Relaxed structures from a DFT study of an O vacancy near the interface of amorphous ZrO2 on amorphous SiO2

They can include metastable forms and reference structures, such as a clean host or a free molecule. Learned potentials proposed many of the starting structures, and made any amorphous part.

A periodic cell (O149Si35Zr40, charge +2), relaxed in r2SCAN:
224
Lattice="11 0 0 0 11 0 0 0 24.5741" pbc="T T T"
O 5.306 10.176 0.003
O 7.023 3.569 0.148
Si 8.058 2.311 0.247
Zr 8.089 7.24 0.164
Zr 3.334 10.721 0.242
O 1.234 3.243 0.507
O 0.817 8.625 0.509
Zr 4.372 7.495 0.93
O 7.158 1.151 1.015
O 9.366 2.746 1.155
Zr 10.625 4.619 1.218
Zr 10.842 10.286 1.205
O 1.634 0.262 1.277
O 6.276 7.937 1.292
O 8.729 5.618 1.424
O 9.093 8.64 1.431
Zr 7.294 9.995 1.519
O 4.051 0.815 1.877
Zr 2.355 2.156 1.975
O 3.35 9.155 2.024
O 9.168 0.029 2.136
O 0.433 6.134 2.406
O 4.265 3.299 2.525
O 3.474 6.596 2.549
Zr 5.744 1.907 2.793
O 0.324 1.708 3.002
O 0.329 9.25 2.989
O 5.868 10.724 3.045
O 7.471 2.938 3.068
Zr 9.311 1.826 3.183
Zr 1.762 7.763 3.242
O 1.805 3.763 3.252
Zr 7.883 4.949 3.27
O 7.56 9.016 3.342
O 9.866 4.056 3.415
Zr 9.479 8.403 3.479
Zr 3.769 10.457 3.566
Zr 3.823 4.944 3.759
O 5.966 5.327 3.828
O 2.608 1.046 3.966
O 8.807 6.576 4.092
O 8.094 0.591 4.433
Zr 0.08 5.446 4.395
O 5.298 1.758 4.735
O 2.091 6.041 4.677
O 0.051 7.516 4.722
O 2.708 8.853 4.651
Zr 1.251 2.389 4.777
Zr 6.726 9.907 4.93
O 4.753 10.098 5.307
O 10.195 1.952 5.366
O 3.279 3.601 5.353
O 9.126 9.264 5.448
O 6.093 7.925 5.471
O 7.832 4.462 5.56
O 4.369 5.928 5.721
O 0.755 4.053 5.814
Zr 6.456 5.956 5.968
Zr 8.954 0.456 6.242
O 10.063 5.633 6.242
Zr 4.147 8.242 6.222
Zr 4.256 2.101 6.394
Zr 9.82 7.579 6.494
O 2.031 1.391 6.573
Zr 9.455 3.661 6.674
Zr 2.543 5.139 6.699
O 7.208 10.673 6.877
Zr 1.26 10.472 6.988
O 8.236 2.049 7.208
O 7.965 6.921 7.153
O 0.461 8.44 7.301
O 2.872 9.548 7.388
O 4.709 0.541 7.641
O 5.676 2.902 7.613
O 3.171 6.96 7.594
O 10.295 10.816 7.678
O 3.157 3.615 8.03
O 1.099 5.714 8.039
O 5.101 8.721 7.961
O 5.834 5.734 8.112
O 0.1 3.123 8.184
Zr 6.627 1.07 8.369
O 8.909 4.328 8.546
O 1.57 0.129 8.828
Zr 1.609 7.608 8.833
Zr 1.738 2.208 8.968
Zr 7.801 6.095 9.037
Zr 3.862 10.438 9.152
O 9.793 6.678 9.313
Zr 5.05 3.998 9.356
Zr 10.855 4.799 9.408
Zr 4.88 7.42 9.435
O 8.461 1.109 9.658
O 3.511 1.506 9.747
O 5.968 10.525 9.734
Zr 10.286 10.803 9.732
O 3.154 8.543 9.786
O 6.916 7.642 9.911
O 0.421 9.05 9.907
O 3.826 5.771 10.023
O 6.05 2.262 10.113
O 6.865 4.641 10.22
O 1.414 3.696 10.494
O 0.198 1.329 10.603
Zr 8.04 2.93 10.592
O 1.058 6.36 10.562
O 9.065 9.402 10.704
O 9.833 3.88 11.023
Zr 10.392 7.73 11.099
Zr 7.041 9.429 11.097
O 4.042 3.706 11.249
O 5.08 8.392 11.416
O 3.791 10.641 11.459
Zr 2.638 5.173 11.6
Zr 4.195 1.735 11.701
O 8.891 6.698 12.021
Zr 0.183 2.745 12.092
O 7.367 10.91 12.309
Si 4.146 9.339 12.366
O 2.321 1.938 12.534
O 8.122 2.367 12.475
O 0.382 7.781 12.776
O 5.619 1.728 13.045
O 7.229 8.259 13.133
Si 7.16 1.244 13.184
O 0.96 4.337 13.216
O 3.447 5.981 13.2
O 2.927 8.679 13.195
Si 8.339 7.084 13.475
O 5.189 9.813 13.549
O 0.187 1.74 13.808
Si 1.757 1.389 13.989
O 1.976 10.83 14.117
O 7.667 5.882 14.312
Si 0.038 7.596 14.338
Si 6.139 8.738 14.299
O 9.596 4.185 14.443
O 9.431 7.807 14.443
Si 4.303 6.109 14.57
O 5.333 7.379 14.573
Si 2.303 9.335 14.561
O 7.553 0.965 14.72
Si 0.181 4.589 14.674
O 5.028 4.666 14.752
O 0.4 6.155 14.938
O 2.632 2.152 15.086
O 0.945 8.671 15.114
Si 8.339 4.785 15.313
O 7.021 9.449 15.445
O 3.378 9.311 15.76
O 7.167 3.8 15.868
Si 7.659 10.898 15.918
O 0.605 3.826 16.021
O 3.474 6.347 15.956
Si 5.552 3.919 16.102
O 4.867 2.467 16.35
Si 3.33 2.004 16.544
O 9.188 10.887 16.459
O 9.04 5.474 16.592
O 3.09 0.516 17.089
O 0.286 1.395 17.07
O 6.782 0.342 17.196
Si 0.853 2.917 17.335
Si 3.361 9.947 17.252
O 5.054 4.813 17.377
Si 4.239 6.229 17.396
O 2.461 2.931 17.55
O 5.398 7.341 17.602
Si 9.995 0.603 17.676
O 4.775 9.838 17.948
Si 8.925 5.676 18.186
O 2.374 9.096 18.205
Si 6.19 10.409 18.362
O 9.144 1.73 18.504
O 7.676 6.572 18.532
O 3.17 6.524 18.573
O 0.134 3.432 18.694
O 10.244 6.429 18.718
O 7.078 9.082 18.66
Si 6.489 7.574 18.776
O 10.353 10.474 18.781
O 8.675 4.27 18.936
Si 9.664 3.058 19.29
Si 2.61 7.892 19.277
O 6.036 0.26 19.707
O 1.22 7.557 19.956
Si 10.69 7.141 20.089
O 5.91 7.234 20.254
Si 9.898 10.105 20.293
O 9.859 8.497 20.435
O 3.607 8.384 20.479
O 8.452 10.699 20.7
Si 7.046 0.451 20.932
O 9.668 2.861 20.914
O 7.221 2.034 21.109
O 10.512 6.083 21.321
Si 4.729 7.55 21.305
O 10.978 10.8 21.299
Si 8.381 2.817 21.902
O 4.004 6.221 21.886
O 7.819 4.278 22.307
O 6.332 10.879 22.263
O 5.406 8.414 22.53
Si 0.475 0.268 22.746
O 1.058 1.796 22.744
O 1.094 7.434 22.798
O 2.602 4.067 22.916
O 5.197 4.141 22.936
Si 10.718 6.513 22.867
Si 3.885 5.091 23.051
O 1.758 10.216 23.138
O 8.618 2.02 23.317
Si 6.157 9.651 23.261
Si 6.677 4.534 23.439
O 9.462 7.375 23.363
Si 1.99 2.767 23.663
Si 1.645 8.611 23.715
O 6.727 6.068 23.882
O 10.448 10.991 23.942
O 10.852 5.311 23.967
O 7.534 9.265 24.035
O 3.22 8.584 24.111
O 3.127 1.786 24.328
O 3.872 5.867 24.476

A periodic cell (O149Si35Zr40, charge -2, net moment 2 μB), relaxed in r2SCAN:
224
Lattice="11 0 0 0 11 0 0 0 24.5741" pbc="T T T"
O 7.059 3.677 0.071
Zr 8.051 7.357 0.123
Si 8.043 2.373 0.208
Zr 3.263 10.817 0.287
O 1.26 3.274 0.534
O 0.759 8.665 0.457
O 7.102 1.237 0.943
Zr 4.315 7.616 0.951
O 9.358 2.803 1.072
Zr 10.662 4.665 1.189
O 6.247 8.003 1.236
Zr 10.796 10.301 1.242
O 1.527 0.354 1.268
O 8.713 5.828 1.421
O 9.035 8.722 1.409
Zr 7.291 10.102 1.534
O 3.945 0.906 1.908
O 3.341 9.274 1.949
O 9.139 0.15 2.067
Zr 2.269 2.254 2.211
O 0.584 6.028 2.291
O 4.307 3.337 2.507
O 3.436 6.72 2.531
Zr 5.73 1.933 2.784
O 5.812 10.775 2.948
O 7.437 3.023 2.99
O 0.237 9.157 2.976
O 0.33 1.894 3.067
Zr 9.317 1.935 3.195
O 1.961 3.983 3.208
O 9.844 4.206 3.229
Zr 7.862 5.022 3.154
Zr 1.664 7.682 3.299
O 7.558 9.169 3.35
Zr 9.373 8.32 3.479
O 5.938 5.487 3.614
Zr 3.692 10.491 3.585
Zr 3.862 5.003 3.684
O 2.567 1.089 4.013
O 8.319 6.674 4.297
O 8.102 0.678 4.405
Zr 0.41 4.997 4.409
O 10.916 7.152 4.512
O 2.726 8.825 4.584
O 5.377 1.683 4.721
O 2.171 6.076 4.734
Zr 6.701 10.159 4.935
Zr 0.976 1.765 5.19
O 9.902 2.436 5.274
O 4.691 10.215 5.294
O 3.918 3.899 5.414
O 9.269 9.117 5.378
O 7.577 4.429 5.457
O 6.176 8.21 5.523
O 4.474 6.325 5.649
Zr 6.521 6.236 5.661
O 1.31 3.834 5.809
Zr 9.21 0.48 6.141
O 10.179 5.332 6.111
Zr 4.15 8.399 6.247
Zr 4.419 2.184 6.44
Zr 9.869 7.368 6.35
Zr 8.985 3.708 6.645
Zr 2.768 5.179 6.677
O 2.41 1.493 6.814
O 7.3 10.662 6.819
O 8.041 6.742 7.112
Zr 0.961 10.391 7.105
O 0.478 8.235 7.198
O 8.327 1.915 7.285
O 2.828 9.653 7.434
O 4.875 0.543 7.638
O 3.253 7.007 7.645
O 5.874 2.881 7.719
O 9.943 10.441 7.793
O 3.386 3.7 8.043
O 1.205 5.628 8.035
O 5.12 8.781 8.013
O 0.076 3.086 8.17
O 5.802 5.756 8.236
Zr 6.767 0.971 8.342
O 8.822 4.263 8.635
Zr 1.837 2.235 8.665
Zr 1.633 7.553 8.807
O 1.095 0.355 8.917
Zr 7.77 6.054 9.05
Zr 3.954 10.382 9.07
Zr 10.863 4.697 9.343
O 9.798 6.583 9.311
Zr 5.102 4.003 9.393
Zr 4.872 7.383 9.427
O 3.448 1.375 9.675
O 8.422 1.085 9.757
O 3.165 8.531 9.8
O 6.031 10.474 9.761
Zr 10.204 10.735 9.795
O 6.917 7.628 9.919
O 0.417 8.947 9.877
O 3.81 5.78 10.106
O 6 2.231 10.227
O 6.884 4.633 10.323
O 1.412 3.596 10.469
O 1.076 6.281 10.544
Zr 8.033 2.908 10.658
O 9.06 9.266 10.795
O 9.857 3.811 11.046
Zr 10.412 7.623 11.051
Zr 7.052 9.384 11.105
O 10.801 1.003 11.188
O 4.005 3.671 11.243
O 5.094 8.335 11.461
O 3.841 10.607 11.466
Zr 4.239 1.69 11.583
Zr 2.597 5.119 11.597
O 8.88 6.607 11.998
Zr 0.238 2.665 12.055
Si 4.154 9.308 12.362
O 7.343 10.86 12.377
O 2.363 1.895 12.527
O 7.976 2.399 12.561
O 0.405 7.601 12.764
O 5.515 1.621 13.098
O 7.228 8.194 13.144
Si 7.074 1.208 13.206
O 0.978 4.369 13.248
O 3.453 5.934 13.24
O 2.884 8.696 13.168
Si 8.338 7.013 13.432
O 5.162 9.739 13.605
O 0.288 1.886 13.945
Si 1.822 1.428 14
O 1.963 10.86 14.208
O 7.65 5.812 14.27
Si 0.039 7.511 14.315
Si 6.149 8.678 14.302
O 9.429 7.723 14.413
Si 2.257 9.334 14.527
O 9.621 4.17 14.579
Si 4.312 6.059 14.585
O 5.358 7.318 14.627
Si 0.226 4.552 14.696
O 7.494 0.949 14.758
O 5.047 4.62 14.815
O 0.4 6.123 15.036
O 2.759 2.153 15.091
O 0.894 8.659 15.056
Si 8.338 4.808 15.343
O 7.042 9.398 15.45
O 3.32 9.237 15.746
O 7.203 3.804 15.949
Si 7.665 10.854 15.905
O 3.515 6.306 16.003
O 0.676 3.827 16.078
Si 5.588 3.885 16.155
O 4.955 2.415 16.421
O 9.21 10.863 16.428
Si 3.409 1.965 16.549
O 8.908 5.656 16.6
O 3.182 0.472 17.088
O 0.337 1.352 17.062
O 6.826 0.267 17.224
Si 3.381 9.893 17.212
Si 0.919 2.868 17.341
O 5.048 4.744 17.443
Si 4.296 6.193 17.424
Si 10.02 0.582 17.637
O 2.524 2.858 17.577
O 5.536 7.219 17.617
O 4.818 9.702 17.858
Si 8.95 5.712 18.201
O 2.382 9.114 18.215
O 9.172 1.721 18.448
Si 6.191 10.325 18.351
O 3.247 6.565 18.599
O 0.213 3.353 18.724
O 10.297 6.452 18.682
O 7.093 9.026 18.707
O 8.765 4.244 18.828
O 7.752 6.537 18.819
O 10.36 10.476 18.769
Si 6.52 7.516 18.865
Si 9.71 3.028 19.255
Si 2.634 7.917 19.288
O 5.967 0.193 19.678
O 1.242 7.547 19.936
Si 10.704 7.165 20.072
O 5.842 7.223 20.299
Si 9.884 10.14 20.287
O 9.888 8.53 20.409
O 3.594 8.447 20.495
O 8.402 10.687 20.632
Si 7.001 0.448 20.883
O 9.645 2.855 20.872
O 7.205 2.035 20.983
O 10.487 6.117 21.291
O 10.907 10.887 21.3
Si 4.683 7.597 21.358
Si 8.331 2.823 21.834
O 3.927 6.282 21.918
O 7.759 4.29 22.176
O 6.292 10.942 22.229
O 5.389 8.489 22.523
O 1.055 7.503 22.742
Si 0.408 0.322 22.777
O 0.965 1.861 22.778
Si 10.685 6.575 22.845
O 2.584 4.106 22.947
O 5.18 4.218 22.899
Si 3.854 5.141 23.093
O 1.694 10.271 23.1
O 8.54 2.041 23.246
O 9.437 7.462 23.305
Si 6.108 9.742 23.272
Si 6.678 4.609 23.359
Si 1.98 2.779 23.695
O 6.773 6.149 23.739
Si 1.605 8.674 23.684
O 10.812 5.354 23.896
O 10.374 10.996 23.944
O 7.503 9.371 24.001
O 3.177 8.631 24.058
O 3.144 1.754 24.164
O 3.893 5.925 24.499
O 5.241 10.264 24.546

A periodic cell (O149Si35Zr40, charge -2, net moment 2 μB), relaxed in r2SCAN:
224
Lattice="11 0 0 0 11 0 0 0 24.5741" pbc="T T T"
O 7.163 3.728 0.027
Zr 8.06 7.412 0.121
Si 8.126 2.407 0.166
O 0.823 8.638 0.49
Zr 3.304 10.756 0.514
O 1.197 3.335 0.559
O 7.202 1.243 0.822
O 9.405 2.84 1.083
Zr 4.357 7.586 1.056
Zr 10.619 4.692 1.167
O 6.281 8.024 1.26
Zr 10.823 10.239 1.282
O 8.7 5.84 1.379
O 9.088 8.742 1.438
Zr 7.406 10.185 1.528
O 1.543 0.269 1.607
O 9.224 0.201 2.079
O 3.918 0.807 2.126
O 3.287 9.218 2.084
Zr 2.32 2.322 2.216
O 0.54 6.034 2.31
O 4.31 3.319 2.506
O 3.417 6.688 2.586
O 6.03 10.891 2.792
Zr 5.72 1.891 2.852
O 7.425 3.013 2.947
O 0.274 9.119 3.031
Zr 7.813 5.009 3.077
O 0.374 2.037 3.162
Zr 9.338 1.969 3.209
O 1.994 4.075 3.166
O 9.791 4.236 3.238
Zr 1.625 7.568 3.313
O 7.629 9.265 3.425
O 5.91 5.538 3.513
Zr 9.373 8.32 3.535
Zr 3.853 4.974 3.697
Zr 2.987 10.48 3.758
O 2.684 1.462 4.155
O 8.256 6.692 4.232
O 8.118 0.714 4.399
Zr 0.378 4.946 4.42
O 10.867 7.05 4.546
O 5.545 1.579 4.817
O 2.15 6.018 4.776
O 2.438 8.707 4.79
Zr 6.525 10.318 4.819
O 4.448 10.207 5.038
Zr 0.949 1.803 5.225
O 9.881 2.456 5.31
O 3.968 3.889 5.435
O 7.477 4.455 5.383
O 6.096 8.325 5.442
O 9.431 9.07 5.439
Zr 6.523 6.344 5.528
O 4.487 6.343 5.619
O 1.316 3.815 5.814
Zr 9.183 0.425 6.104
O 10.13 5.249 6.145
Zr 4.109 8.397 6.21
Zr 4.362 2.124 6.403
Zr 9.875 7.294 6.402
Zr 8.832 3.687 6.591
Zr 2.773 5.148 6.685
O 7.256 10.641 6.717
O 2.372 1.464 6.824
Zr 0.957 10.219 6.996
O 7.974 6.712 7.075
O 0.496 8.119 7.25
O 8.3 1.857 7.26
O 2.844 9.663 7.396
O 4.851 0.473 7.577
O 3.209 6.989 7.609
O 5.84 2.817 7.705
O 9.958 10.379 7.756
O 3.35 3.623 8.042
O 5.095 8.717 7.989
O 1.212 5.535 8.061
O 0.06 2.969 8.179
Zr 6.741 0.915 8.29
O 5.732 5.701 8.288
O 8.774 4.194 8.601
Zr 1.81 2.14 8.705
O 1.124 0.216 8.793
Zr 1.638 7.441 8.874
Zr 7.72 5.99 9.02
Zr 3.924 10.345 9.051
Zr 10.821 4.612 9.296
O 9.75 6.517 9.268
Zr 5.069 3.946 9.363
Zr 4.853 7.344 9.422
O 8.411 1.01 9.721
O 3.449 1.315 9.678
O 6.011 10.42 9.722
Zr 10.21 10.669 9.737
O 3.148 8.511 9.787
O 6.904 7.566 9.921
O 0.395 8.87 9.855
O 3.701 5.778 10.073
O 5.987 2.169 10.21
O 6.868 4.569 10.31
O 1.395 3.543 10.449
Zr 8.013 2.843 10.61
O 1.003 6.214 10.576
O 9.036 9.224 10.746
O 10.916 0.987 11.031
O 9.835 3.753 11.007
Zr 10.361 7.572 11.034
Zr 7.033 9.349 11.077
O 4.005 3.636 11.209
O 5.087 8.303 11.46
O 3.845 10.578 11.479
Zr 4.259 1.654 11.582
Zr 2.566 5.054 11.584
Zr 0.215 2.615 12.019
O 8.896 6.566 12.075
Si 4.161 9.281 12.372
O 7.333 10.816 12.35
O 2.375 1.879 12.505
O 8.02 2.329 12.522
O 0.358 7.756 12.733
O 5.545 1.607 13.092
Si 7.098 1.166 13.187
O 0.969 4.335 13.17
O 3.444 5.896 13.204
O 7.225 8.178 13.16
O 2.91 8.656 13.198
Si 8.35 7.026 13.492
O 5.171 9.727 13.607
O 0.284 1.823 13.895
Si 1.832 1.407 13.973
O 2.007 10.844 14.198
Si 0.04 7.571 14.286
Si 6.142 8.658 14.313
O 7.669 5.854 14.375
O 9.608 4.146 14.479
O 9.434 7.778 14.452
Si 2.299 9.323 14.55
Si 0.206 4.56 14.605
Si 4.29 6.04 14.554
O 5.333 7.303 14.623
O 7.533 0.899 14.735
O 5.045 4.612 14.792
O 0.391 6.132 14.903
O 2.749 2.165 15.061
O 0.938 8.647 15.085
Si 8.371 4.76 15.342
O 7.031 9.372 15.474
O 3.369 9.256 15.768
O 7.2 3.792 15.946
Si 7.673 10.829 15.912
O 0.682 3.848 15.976
O 3.452 6.279 15.95
Si 5.582 3.902 16.146
O 4.921 2.446 16.442
Si 3.371 1.988 16.533
O 9.209 10.843 16.47
O 9.084 5.469 16.609
O 0.3 1.411 17.027
O 3.088 0.499 17.064
O 6.827 0.28 17.211
Si 3.363 9.931 17.231
Si 0.885 2.929 17.272
O 5.066 4.818 17.407
Si 4.2 6.204 17.391
O 2.486 2.908 17.539
Si 10.009 0.634 17.644
O 5.309 7.36 17.645
O 4.768 9.865 17.956
Si 8.904 5.717 18.182
O 2.376 9.086 18.191
O 9.142 1.797 18.407
Si 6.191 10.396 18.384
O 7.589 6.542 18.461
O 0.153 3.473 18.617
O 3.107 6.482 18.555
O 10.166 6.549 18.724
O 7.027 9.049 18.735
Si 6.424 7.543 18.806
O 10.406 10.594 18.822
O 8.698 4.319 18.954
Si 9.693 3.093 19.226
Si 2.6 7.875 19.256
O 6.05 0.299 19.693
O 1.2 7.583 19.925
Si 10.659 7.234 20.094
O 5.878 7.159 20.282
Si 9.941 10.222 20.337
O 3.613 8.365 20.433
O 9.879 8.614 20.434
O 8.474 10.794 20.682
O 9.739 2.866 20.836
Si 7.061 0.538 20.916
O 7.266 2.124 21.014
O 10.466 6.193 21.319
Si 4.719 7.584 21.339
O 0.006 10.886 21.367
Si 8.442 2.887 21.819
O 3.974 6.301 21.985
O 6.337 0.022 22.246
O 7.885 4.362 22.151
O 5.404 8.569 22.436
O 1.113 7.536 22.748
Si 0.533 0.329 22.831
O 1.126 1.855 22.805
O 5.286 4.24 22.867
Si 10.713 6.648 22.867
O 2.703 4.084 23.047
Si 3.961 5.142 23.148
O 8.695 2.113 23.222
O 1.805 10.273 23.198
Si 6.782 4.658 23.318
Si 6.1 9.796 23.251
O 9.501 7.568 23.353
O 6.842 6.207 23.674
Si 1.692 8.658 23.733
Si 2.018 2.808 23.803
O 10.826 5.406 23.89
O 10.506 0.053 24.015
O 7.484 9.4 23.994
O 3.246 8.565 24.156
O 3.077 1.805 24.528
O 5.194 10.325 24.492
O 4.037 5.894 24.571

A periodic cell (O149Si35Zr40), relaxed in r2SCAN:
224
Lattice="11 0 0 0 11 0 0 0 24.5741" pbc="T T T"
O 7.05 3.7 0.097
Zr 8.042 7.37 0.116
Si 8.026 2.393 0.212
Zr 3.254 10.794 0.303
O 0.783 8.672 0.49
O 1.204 3.297 0.56
Zr 4.327 7.599 0.946
O 7.078 1.263 0.959
O 9.334 2.826 1.103
Zr 10.629 4.694 1.184
Zr 10.781 10.308 1.234
O 1.53 0.343 1.312
O 6.246 8.017 1.252
O 9.044 8.742 1.402
O 8.708 5.85 1.468
Zr 7.274 10.106 1.512
O 3.947 0.891 1.941
O 9.114 0.175 2.037
O 3.324 9.267 1.983
Zr 2.264 2.235 2.154
O 0.566 6.044 2.323
O 4.256 3.344 2.497
O 3.439 6.715 2.539
Zr 5.711 1.951 2.76
O 7.428 3.023 3.033
O 0.223 9.19 2.988
O 5.831 10.786 2.963
O 0.29 1.78 3.124
Zr 9.282 1.94 3.158
Zr 7.856 5.034 3.195
O 1.872 3.898 3.272
O 9.84 4.184 3.272
Zr 1.69 7.746 3.277
O 7.552 9.14 3.327
Zr 9.37 8.312 3.453
Zr 3.707 10.506 3.593
Zr 3.853 5.002 3.697
O 5.931 5.447 3.68
O 2.561 1.096 4.05
O 8.348 6.67 4.332
O 8.183 0.616 4.395
Zr 0.38 5.109 4.368
O 10.94 7.214 4.523
O 2.697 8.864 4.614
O 5.372 1.695 4.702
O 2.183 6.087 4.723
Zr 6.71 10.098 4.915
Zr 1.058 1.964 5.147
O 9.956 2.298 5.297
O 4.712 10.201 5.296
O 3.841 3.864 5.411
O 9.259 9.151 5.367
O 7.63 4.423 5.515
O 6.166 8.17 5.518
Zr 6.516 6.195 5.749
O 4.465 6.288 5.68
O 1.23 3.877 5.811
O 10.178 5.374 6.101
Zr 9.171 0.44 6.166
Zr 4.148 8.385 6.252
Zr 4.412 2.154 6.42
Zr 9.858 7.399 6.35
Zr 9.072 3.687 6.659
Zr 2.758 5.192 6.685
O 2.329 1.464 6.77
O 7.307 10.662 6.798
O 8.05 6.801 7.133
O 0.494 8.234 7.211
Zr 0.979 10.336 7.162
O 8.334 1.899 7.276
O 2.842 9.679 7.431
O 4.865 0.538 7.642
O 3.223 7.013 7.633
O 5.858 2.874 7.679
O 9.975 10.44 7.794
O 3.357 3.656 8.022
O 5.118 8.761 8.011
O 0.073 3.061 8.138
O 1.209 5.601 8.051
O 5.825 5.752 8.179
Zr 6.748 0.987 8.354
O 8.83 4.263 8.602
Zr 1.847 2.253 8.721
O 1.074 0.365 8.859
Zr 1.627 7.514 8.855
Zr 7.787 6.063 9.051
Zr 3.988 10.36 9.102
O 9.808 6.563 9.325
Zr 5.108 3.993 9.37
Zr 10.855 4.68 9.35
Zr 4.875 7.363 9.434
O 8.435 1.09 9.749
O 3.432 1.346 9.678
O 3.164 8.514 9.792
O 0.407 8.948 9.849
O 6.046 10.464 9.754
Zr 10.167 10.745 9.827
O 6.916 7.614 9.923
O 3.804 5.755 10.062
O 6.006 2.219 10.177
O 6.878 4.63 10.297
O 1.403 3.568 10.447
O 1.073 6.265 10.571
Zr 8.016 2.905 10.675
O 9.049 9.266 10.793
O 9.849 3.792 11.028
Zr 10.408 7.633 11.074
Zr 7.04 9.366 11.143
O 10.868 0.993 11.156
O 4.013 3.652 11.207
O 5.088 8.318 11.447
O 3.849 10.586 11.454
Zr 4.213 1.677 11.605
Zr 2.607 5.095 11.611
O 8.901 6.617 12.031
Zr 0.221 2.659 12.083
O 7.367 10.878 12.347
Si 4.16 9.292 12.368
O 2.357 1.904 12.526
O 7.976 2.403 12.566
O 0.4 7.702 12.764
O 5.52 1.616 13.073
Si 7.078 1.202 13.211
O 1.005 4.362 13.209
O 3.479 5.926 13.204
O 7.24 8.2 13.16
O 2.909 8.679 13.189
Si 8.358 7.028 13.472
O 5.197 9.741 13.573
O 0.285 1.865 13.938
Si 1.828 1.424 14.011
O 1.991 10.856 14.176
O 7.675 5.835 14.318
Si 0.055 7.556 14.322
Si 6.153 8.679 14.321
O 9.446 7.757 14.439
O 9.636 4.169 14.486
Si 2.29 9.34 14.547
Si 4.316 6.055 14.574
O 5.351 7.322 14.619
Si 0.233 4.567 14.661
O 7.484 0.936 14.754
O 5.053 4.619 14.793
O 0.424 6.136 14.967
O 2.758 2.171 15.082
O 0.93 8.67 15.086
Si 8.372 4.77 15.329
O 7.035 9.403 15.47
O 3.368 9.274 15.75
O 7.208 3.793 15.926
Si 7.663 10.862 15.926
O 0.672 3.841 16.036
O 3.48 6.298 15.964
Si 5.592 3.9 16.148
O 4.936 2.442 16.435
O 9.207 10.89 16.439
Si 3.387 1.992 16.558
O 9.043 5.516 16.595
O 3.111 0.5 17.078
O 0.314 1.397 17.066
O 6.827 0.293 17.235
Si 3.366 9.928 17.226
Si 0.896 2.913 17.332
O 5.07 4.802 17.412
Si 4.232 6.204 17.406
O 2.502 2.904 17.567
O 5.381 7.323 17.64
Si 10.005 0.624 17.651
O 4.785 9.812 17.911
Si 8.931 5.71 18.184
O 2.372 9.094 18.186
Si 6.182 10.379 18.381
O 9.155 1.769 18.458
O 3.145 6.51 18.568
O 7.655 6.553 18.566
O 0.175 3.427 18.695
O 10.23 6.508 18.7
O 7.047 9.053 18.732
Si 6.462 7.543 18.824
O 10.346 10.519 18.786
O 8.723 4.299 18.929
Si 9.694 3.072 19.271
Si 2.605 7.894 19.26
O 5.987 0.26 19.701
O 1.213 7.587 19.946
Si 10.675 7.204 20.079
O 5.881 7.186 20.295
Si 9.882 10.173 20.302
O 3.611 8.403 20.441
O 9.862 8.565 20.436
O 8.416 10.741 20.676
Si 7.01 0.498 20.91
O 9.668 2.866 20.892
O 7.206 2.084 21.029
O 10.472 6.146 21.299
Si 4.7 7.583 21.326
O 10.938 10.892 21.31
Si 8.357 2.855 21.853
O 3.939 6.286 21.929
O 7.796 4.324 22.219
O 6.292 10.977 22.253
O 5.377 8.508 22.494
Si 0.429 0.332 22.778
O 0.999 1.866 22.797
Si 10.679 6.597 22.844
O 1.059 7.51 22.763
O 5.19 4.217 22.904
O 2.586 4.115 22.982
Si 3.866 5.144 23.094
O 1.717 10.283 23.138
O 8.559 2.067 23.272
O 9.442 7.489 23.326
Si 6.093 9.752 23.255
Si 6.681 4.622 23.369
Si 1.964 2.807 23.728
Si 1.612 8.674 23.702
O 6.758 6.164 23.764
O 10.393 0.012 23.948
O 10.793 5.379 23.913
O 7.483 9.373 24.005
O 3.185 8.632 24.085
O 3.102 1.811 24.325
O 3.906 5.919 24.511
O 5.232 10.27 24.55
